Simulation summary

We ran DFT-PBE on a (100) film of Fe3Mn2 (film thickness ~10 Å, {211}-oriented with respect to the parent cubic axes) and found that its electronic DOS in a window of about ±0.2 eV centered on the Fermi energy is 1.601 states/eV per atom.
When SSb2SeTe (010) (space group P2_1/m) (8.1 Å thick) is calculated with rVV10, the theoretical E_g^dir is 1.240 eV.
We ran DFT-PBEsol on a (111) film of CaCd3 (around 13 Å in thickness) and found that its unit cell dimension a is 6.444 angstrom, its ⟨d_NN⟩ is 3.127 angstrom and its separation of the outermost nuclei along the surface normal is 10.79 angstrom.
When CoIrRu (11-20) (space group P3m1) (6.6 Å thick) is calculated with DFT (LDA), the work function is 4.9 eV.
When Al2NiPt (100) (space group Pmn2_1) (4.1 Å thick) is calculated with DFT-PBEsol (remark: doubtful: it includes the strain energy of another functional's geometry), the specific surface energy is 1.9 J/m2.
In the lab, Sb2Se3 (Pnma) shows an electron affinity of 4.15 eV. When a sheet of orthorhombic Sb2Se3 (space group Pnma) (thickness of 2 layers) is calculated with HSE06@PBE, the conduction band minimum below the vacuum level is 4.2 eV.
When BiLaOTe2 (110) (space group P4/nmm) (6.4 Å thick) is calculated with DFT-PBEsol, the specific surface energy is 0.5 J/m2.
We ran PET-MAD-S 1.6 (machine-learned potential) on LiAg3Pd2H4 (space group Amm2) and found that its Θ_D (elastic) is 208.5 K.